When a 2D slab of ordered ScSbSe2Te0.5S0.5 is calculated with HSE06 hybrid DFT (remark: doubtful: it includes the strain energy of another functional's geometry), the energy of mixing from ScSbSe2Te and ScSbSe2S as such sheets is -3.070 meV/atom.